Relaxed structures from a DFT study of these cases:
- an O vacancy with added NH near the interface of SiO2 on the polar faces of 4H-SiC
- an O vacancy near the interface of SiO2 on the polar faces of 4H-SiC

They can include metastable forms and reference structures, such as a clean host or a free molecule. Learned potentials proposed many of the starting structures, and made any amorphous part.

A periodic cell (C91H9NO62Si120, charge -2), relaxed in HSE06:
283
Lattice="11.0972 0 0 -0.4268 11.089 0 -0.8096 0.6209 25.9901" pbc="T T T"
Si 0.619 3.764 0.479
C 4.048 4.664 0.54
C 1.907 2.389 0.647
C 4.93 1.646 0.675
C 9.936 3.071 0.708
C 6.145 6.881 0.743
C 3.157 7.653 0.685
C 8.261 9.055 0.739
C 10.828 0.158 0.787
C 7.924 1.045 0.806
C 7.016 3.913 0.838
C 9.214 6.057 0.807
C 5.292 9.833 0.818
C 2.295 10.593 0.783
C 1.041 5.437 0.904
C 0.166 8.326 0.855
Si 3.599 2.932 1.246
Si 2.701 5.875 1.25
Si 5.717 5.147 1.336
Si 7.874 7.318 1.349
Si 7.017 10.342 1.325
Si 1.436 0.733 1.391
Si 6.579 2.198 1.409
Si 8.748 4.333 1.417
Si 4.858 8.103 1.369
Si 1.876 8.845 1.379
Si 9.978 9.535 1.406
Si 4.015 11.064 1.386
Si 9.632 1.433 1.505
Si -0.174 6.569 1.46
C 3.61 2.925 3.176
C 5.727 5.138 3.238
C 2.794 5.882 3.211
C 7.88 7.336 3.246
C 7.027 10.332 3.233
C 1.458 0.703 3.275
C 9.595 1.424 3.348
C 6.58 2.178 3.287
C 8.738 4.377 3.291
C -0.242 6.615 3.34
C 4.879 8.098 3.255
C 1.899 8.833 3.268
C 9.99 9.557 3.289
C 4.025 11.059 3.268
C 0.617 3.632 3.388
Si 2.292 4.15 3.814
Si 6.594 8.587 3.849
Si 6.16 0.452 3.883
Si 3.168 1.213 3.862
Si 0.214 1.974 3.92
Si 8.301 2.663 3.907
Si 5.291 3.415 3.863
Si 10.481 4.848 3.887
Si 7.448 5.61 3.866
Si 4.452 6.365 3.872
Si 1.492 7.082 3.868
Si 9.585 7.827 3.907
Si 3.6 9.328 3.884
Si 0.614 10.062 3.889
Si 8.726 10.792 3.91
C 6.165 0.437 5.779
C 3.179 1.197 5.778
C 0.192 1.895 5.826
C 8.297 2.654 5.797
C 5.311 3.403 5.771
C 2.363 4.151 5.767
C 10.429 4.885 5.802
C 7.443 5.618 5.769
C 4.468 6.372 5.776
C 1.494 7.094 5.778
C 9.576 7.839 5.8
C 6.591 8.586 5.757
C 3.607 9.325 5.785
C 0.62 10.05 5.793
C 8.719 10.78 5.799
Si 0.64 3.648 6.345
Si 1.473 0.69 6.41
Si 9.583 1.416 6.396
Si 6.586 2.161 6.384
Si 3.608 2.921 6.397
Si 8.735 4.387 6.381
Si 5.734 5.133 6.375
Si 2.767 5.86 6.391
Si -0.222 6.599 6.375
Si 7.865 7.349 6.372
Si 4.888 8.09 6.386
Si 1.904 8.815 6.395
Si 10.008 9.557 6.404
Si 7.015 10.299 6.401
Si 4.03 11.05 6.397
C 1.483 0.687 8.313
C 9.575 1.409 8.278
C 6.582 2.144 8.277
C 3.617 2.901 8.307
C 0.647 3.646 8.261
C 8.73 4.374 8.273
C 5.73 5.128 8.266
C 2.762 5.863 8.302
C -0.21 6.604 8.266
C 7.862 7.351 8.257
C 4.889 8.086 8.288
C 1.909 8.818 8.297
C 10.013 9.557 8.3
C 7.016 10.299 8.303
C 4.035 11.04 8.304
Si 10.047 3.125 8.849
Si 6.995 3.873 8.845
Si 9.166 6.132 8.829
Si 7.876 0.937 8.921
Si 4.884 1.67 8.945
Si 1.909 2.422 8.924
Si 4.034 4.625 8.922
Si 1.054 5.36 8.907
Si 6.166 6.849 8.895
Si 3.189 7.585 8.921
Si 0.2 8.319 8.905
Si 8.3 9.064 8.906
Si 5.31 9.804 8.927
Si 2.333 10.542 8.922
Si -0.662 11.287 8.913
C 10.057 3.106 10.719
C 6.986 3.859 10.7
C 9.165 6.134 10.684
C 7.881 0.936 10.839
C 1.911 2.423 10.841
C 4.042 4.622 10.836
C 1.055 5.355 10.828
C 6.168 6.844 10.797
C 3.197 7.584 10.833
C 0.198 8.31 10.803
C 8.299 9.059 10.807
C 5.313 9.8 10.838
C 2.331 10.538 10.817
C -0.665 11.289 10.813
C 4.884 1.663 10.881
Si 8.737 4.366 11.092
Si 1.476 0.69 11.411
Si 5.775 5.104 11.39
Si -0.253 6.573 11.394
Si 7.886 7.311 11.387
Si 1.901 8.813 11.421
Si 10.017 9.556 11.397
Si 7.026 10.292 11.44
Si 9.592 1.439 11.456
Si 6.609 2.176 11.455
Si 3.605 2.912 11.499
Si 0.607 3.634 11.456
Si 2.768 5.857 11.45
Si 4.904 8.074 11.464
Si 4.024 11.012 11.481
C 8.745 4.345 12.819
C 1.48 0.686 13.275
C 5.824 5.089 13.274
C -0.279 6.539 13.299
C 7.907 7.276 13.286
C 1.884 8.805 13.3
C 10.021 9.566 13.271
C 7.027 10.285 13.332
C 9.588 1.46 13.444
C 6.626 2.184 13.394
C 0.569 3.633 13.417
C 2.791 5.869 13.359
C 4.925 8.065 13.411
C 4.022 10.989 13.407
C 3.588 2.928 13.468
Si 10.199 4.8 13.844
Si 7.645 5.444 13.791
Si 9.602 7.82 13.841
Si 8.362 2.889 13.878
Si 4.562 6.307 13.918
Si 1.426 7.079 13.892
Si 0.622 10.052 13.885
Si 8.734 10.78 13.934
Si 6.175 0.43 13.958
Si 3.164 1.154 13.968
Si 0.23 1.881 13.999
Si 5.354 3.422 13.961
Si 2.256 4.203 14.028
Si 6.67 8.532 13.958
Si 3.562 9.226 14.032
C 8.726 4.417 15.135
H 1.262 7.149 15.339
O 4.809 6.175 15.55
O 9.549 7.941 15.474
O 0.672 10.212 15.533
O 6.066 0.404 15.575
O 2.954 1.027 15.602
O 5.517 3.636 15.595
O 2.019 4.486 15.646
O 6.999 8.556 15.592
O 8.739 10.507 15.568
O 0.434 1.658 15.665
O 3.34 8.958 15.657
Si 8.494 8.994 16.123
Si 1.531 0.537 16.226
H 8.709 4.456 16.22
Si 5.202 4.928 16.513
Si 6.235 0.703 17.131
H 10.407 1.731 17.076
Si 2.42 5.149 17.068
O 2.449 6.761 17.067
Si 3.089 8.251 17.105
O 7.458 1.735 17.299
O 3.898 4.6 17.405
O 6.291 5.281 17.648
O 4.904 1.407 17.733
O 8.756 8.912 17.691
O 4.544 8.169 17.792
O 1.212 11.466 17.828
O 10.016 1.484 17.924
O 6.097 10.367 17.853
O 2.095 9.087 18.068
O 1.515 4.595 18.279
Si 8.61 2.095 18.37
O 8.712 3.717 18.486
Si 5.592 9.042 18.639
O 8.949 6.423 18.668
Si 8.401 7.933 18.921
O 6.79 8.037 19.044
Si 1.478 10.297 18.951
Si 4.58 2.186 19.117
O 3.029 2.602 19.202
Si 5.905 5.006 19.239
O 5.525 3.446 19.364
Si 8.716 5.017 19.455
Si 1.918 3.699 19.581
H 4.855 5.887 19.737
O 0.089 9.962 19.691
O 8.175 1.377 19.751
O 0.565 2.935 20.029
O 4.87 9.546 19.975
O 7.251 5.185 20.119
O 9.084 8.499 20.248
O 2.522 10.649 20.156
O 4.964 1.149 20.279
O 9.831 4.769 20.584
Si 4.068 10.75 20.674
O 2.463 4.65 20.796
Si -0.99 9.593 20.847
Si -0.456 3.487 21.164
Si 8.682 1.081 21.258
O 9.226 10.873 21.296
O 9.611 2.359 21.638
O 0.989 6.589 21.779
Si 1.686 5.174 22.142
O -0.25 8.907 22.103
O 7.354 0.899 22.176
O 4.533 10.654 22.213
O 0.524 4.03 22.329
Si 0.133 7.503 22.819
Si 5.629 11.519 23.067
O 9.861 6.699 23.179
O 2.572 5.424 23.457
O 5.217 1.584 23.776
O 8.304 4.404 24.008
H -0.221 3.894 24.108
O 1.115 7.776 24.079
O 9.505 2.013 24.296
O 4.135 3.699 24.283
Si 9.426 5.626 24.341
O 5.041 6.021 24.334
O 3.889 8.21 24.328
O 2.197 10.044 24.33
O 6.164 10.646 24.292
O -0.043 11.424 24.347
O 2.694 1.517 24.361
O 6.663 8.245 24.354
O 8.709 10.372 24.38
Si 3.667 5.172 24.65
N -0.312 4.675 24.741
Si 4.112 2.193 24.782
Si 2.364 8.515 24.826
Si 9.994 0.595 24.923
Si 5.278 7.532 24.878
Si 7.308 9.68 24.885
Si 1.457 11.328 24.934
Si 8.529 3.124 25.022
O 7.241 2.114 25.396
O 8.657 6.635 25.375
H 1.284 2.771 25.582
H 6.229 4.523 25.734
H 4.456 10.454 25.715
H -0.663 8.871 25.753

A periodic cell (C91H9NO62Si120, charge -1, net moment 1 μB), relaxed in HSE06:
283
Lattice="11.0972 0 0 -0.4268 11.089 0 -0.8096 0.6209 25.9901" pbc="T T T"
C 4.047 4.653 0.536
Si 0.59 3.691 0.578
C 4.925 1.636 0.667
C 1.908 2.365 0.65
C 9.918 3.049 0.718
C 6.14 6.87 0.735
C 3.15 7.633 0.678
C 8.256 9.044 0.729
C 10.826 0.142 0.779
C 7.918 1.03 0.791
C 7.011 3.899 0.826
C 9.205 6.05 0.808
C 0.163 8.309 0.842
C 5.285 9.821 0.807
C 2.294 10.572 0.774
C 1.041 5.385 1.048
Si 3.603 2.913 1.246
Si 5.722 5.137 1.333
Si 2.768 5.875 1.282
Si 7.861 7.316 1.348
Si 7.01 10.329 1.316
Si 1.436 0.704 1.387
Si 6.575 2.184 1.4
Si 8.734 4.321 1.414
Si 4.86 8.095 1.364
Si 1.875 8.834 1.379
Si 9.968 9.526 1.4
Si 4.013 11.052 1.38
Si 9.616 1.404 1.503
Si -0.226 6.598 1.492
C 3.608 2.918 3.17
C 5.725 5.131 3.23
C 2.788 5.875 3.212
C 7.876 7.331 3.241
C 4.876 8.091 3.247
C 7.024 10.326 3.223
C 1.456 0.697 3.265
C 9.593 1.418 3.34
C 6.578 2.17 3.276
C 0.618 3.644 3.308
C 8.734 4.373 3.283
C -0.24 6.612 3.346
C 1.896 8.827 3.262
C 9.988 9.549 3.28
C 4.023 11.052 3.26
Si 2.296 4.139 3.817
Si 6.591 8.585 3.849
Si 6.159 0.446 3.88
Si 3.169 1.204 3.861
Si 0.213 1.971 3.9
Si 8.296 2.656 3.904
Si 5.291 3.407 3.862
Si 10.473 4.842 3.887
Si 7.444 5.606 3.867
Si 4.459 6.362 3.875
Si 1.492 7.087 3.88
Si 9.575 7.829 3.913
Si 3.599 9.325 3.884
Si 0.609 10.058 3.889
Si 8.723 10.785 3.909
C 6.163 0.432 5.772
C 3.179 1.192 5.77
C 0.194 1.907 5.803
C 8.294 2.65 5.787
C 5.308 3.399 5.764
C 2.353 4.145 5.756
C 10.433 4.875 5.791
C 7.441 5.614 5.763
C 4.464 6.366 5.769
C 1.492 7.092 5.775
C 9.575 7.834 5.796
C 6.589 8.582 5.752
C 3.605 9.321 5.779
C 0.617 10.049 5.787
C 8.719 10.777 5.792
Si 1.472 0.691 6.405
Si 9.582 1.416 6.389
Si 6.583 2.156 6.384
Si 3.606 2.914 6.395
Si 0.638 3.646 6.364
Si 8.732 4.381 6.38
Si 5.732 5.127 6.376
Si 2.764 5.856 6.394
Si -0.223 6.594 6.378
Si 7.862 7.344 6.374
Si 4.886 8.087 6.387
Si 1.902 8.815 6.398
Si 10.006 9.554 6.406
Si 7.013 10.296 6.402
Si 4.029 11.046 6.398
C 1.48 0.686 8.303
C 9.576 1.407 8.268
C 6.58 2.141 8.271
C 3.614 2.899 8.3
C 0.645 3.643 8.262
C 8.729 4.372 8.265
C 5.728 5.125 8.261
C 2.76 5.859 8.297
C -0.213 6.6 8.26
C 7.86 7.348 8.252
C 4.887 8.083 8.283
C 1.906 8.815 8.293
C 10.011 9.554 8.295
C 7.014 10.296 8.298
C 4.033 11.037 8.298
Si 6.993 3.871 8.843
Si 9.164 6.129 8.83
Si 7.876 0.934 8.919
Si 4.882 1.667 8.945
Si 1.908 2.418 8.926
Si 10.044 3.121 8.85
Si 4.033 4.622 8.923
Si 1.052 5.359 8.911
Si 6.164 6.846 8.896
Si 3.188 7.582 8.922
Si 0.198 8.317 8.906
Si 8.297 9.062 8.907
Si 5.308 9.802 8.928
Si 2.33 10.54 8.921
Si -0.664 11.284 8.912
C 10.055 3.104 10.716
C 6.985 3.857 10.695
C 9.164 6.132 10.68
C 7.88 0.934 10.833
C 1.909 2.421 10.837
C 4.04 4.62 10.832
C 1.054 5.353 10.826
C 6.167 6.842 10.794
C 3.195 7.581 10.829
C 0.196 8.308 10.799
C 8.297 9.057 10.803
C 5.311 9.797 10.834
C 2.329 10.537 10.812
C -0.666 11.287 10.807
C 4.883 1.661 10.876
Si 8.735 4.364 11.093
Si 1.474 0.688 11.412
Si 5.773 5.103 11.39
Si -0.255 6.571 11.396
Si 7.884 7.309 11.388
Si 1.899 8.811 11.421
Si 10.015 9.554 11.397
Si 7.024 10.29 11.44
Si 9.59 1.437 11.456
Si 6.608 2.174 11.454
Si 3.603 2.91 11.501
Si 0.605 3.632 11.457
Si 2.767 5.855 11.452
Si 4.903 8.072 11.465
Si 4.022 11.01 11.482
C 8.743 4.344 12.818
C 1.479 0.685 13.272
C 5.822 5.088 13.272
C -0.281 6.537 13.298
C 7.905 7.275 13.284
C 1.882 8.803 13.298
C 10.019 9.565 13.268
C 7.025 10.285 13.329
C 9.586 1.459 13.439
C 6.625 2.183 13.389
C 0.567 3.632 13.414
C 2.789 5.867 13.358
C 4.923 8.063 13.409
C 4.021 10.988 13.406
C 3.587 2.926 13.465
Si 10.197 4.799 13.844
Si 7.643 5.443 13.791
Si 9.601 7.819 13.842
Si 8.36 2.888 13.876
Si 4.561 6.306 13.919
Si 1.424 7.077 13.892
Si 0.62 10.051 13.884
Si 8.733 10.78 13.933
Si 6.174 0.431 13.959
Si 3.163 1.153 13.968
Si 0.228 1.879 13.998
Si 5.352 3.421 13.961
Si 2.254 4.202 14.03
Si 6.669 8.531 13.959
Si 3.56 9.223 14.033
C 8.724 4.415 15.134
H 1.263 7.147 15.339
O 4.806 6.172 15.549
O 9.547 7.943 15.474
O 0.671 10.211 15.531
O 6.071 0.416 15.575
O 2.952 1.026 15.601
O 5.516 3.635 15.593
O 2.015 4.485 15.647
O 6.999 8.559 15.591
O 8.739 10.51 15.565
O 0.431 1.656 15.662
O 3.335 8.953 15.655
Si 8.494 8.997 16.123
Si 1.529 0.537 16.225
H 8.707 4.454 16.219
Si 5.2 4.925 16.514
Si 6.238 0.714 17.134
H 10.41 1.736 17.083
Si 2.417 5.145 17.071
O 2.447 6.758 17.073
Si 3.086 8.249 17.107
O 7.464 1.742 17.309
O 3.896 4.595 17.405
O 6.29 5.28 17.647
O 4.907 1.422 17.734
O 8.759 8.923 17.691
O 4.541 8.174 17.793
O 1.209 11.468 17.828
O 10.026 1.503 17.937
O 6.093 10.375 17.855
O 2.091 9.087 18.069
O 1.514 4.587 18.285
Si 8.617 2.112 18.375
O 8.721 3.734 18.492
Si 5.591 9.047 18.636
O 8.959 6.44 18.68
Si 8.402 7.948 18.923
Si 1.48 10.3 18.949
O 6.79 8.043 19.04
Si 4.584 2.194 19.122
O 3.029 2.601 19.221
Si 5.906 5.015 19.24
O 5.522 3.458 19.378
Si 8.718 5.033 19.46
Si 1.921 3.7 19.589
H 4.858 5.902 19.734
O 0.095 9.969 19.702
O 8.184 1.406 19.765
O 4.875 9.546 19.979
O 0.575 2.953 20.084
O 7.252 5.197 20.122
O 2.526 10.655 20.153
O 4.974 1.152 20.279
O 9.074 8.525 20.254
O 9.829 4.789 20.599
Si 4.072 10.754 20.666
O 2.469 4.663 20.8
Si -0.994 9.614 20.847
Si -0.461 3.517 21.198
Si 8.689 1.105 21.267
O 9.237 10.9 21.309
O 9.609 2.385 21.671
O 1.017 6.634 21.772
Si 1.699 5.211 22.126
O -0.268 8.924 22.119
O 7.362 0.912 22.191
O 4.529 10.662 22.212
O 0.509 4.098 22.373
Si 0.127 7.518 22.808
Si 5.629 11.522 23.059
O 9.875 6.671 23.159
O 2.562 5.451 23.466
O 5.222 1.585 23.785
O 8.332 4.409 24.027
H 0.109 4.225 24.148
O 1.079 7.766 24.108
O 9.543 2.021 24.303
O 4.101 3.689 24.274
Si 9.425 5.642 24.345
O 5.053 6.002 24.335
O 3.878 8.175 24.32
O 6.662 8.233 24.348
O 2.206 10.026 24.324
O 6.152 10.637 24.287
O -0.044 11.391 24.343
O 2.686 1.503 24.358
O 8.7 10.37 24.374
Si 3.668 5.17 24.637
Si 4.103 2.183 24.772
Si 2.359 8.498 24.813
N -0.301 4.793 24.876
Si 5.279 7.519 24.867
Si 7.3 9.676 24.872
Si 1.457 11.308 24.922
Si 9.57 11.673 24.912
Si 8.548 3.11 25.018
O 7.261 2.098 25.384
O 8.694 6.672 25.383
H 1.261 2.765 25.578
H 6.226 4.511 25.722
H -0.668 8.861 25.74
H 4.453 10.444 25.704
